Calculated properties

## BaCaVO(PO$_4$)$_2$ (P2$_1$/c)
r2SCAN+U results
hole mass (along b): 13 m_e
hole mass (at 5° from the normal to the bc plane): 30 m_e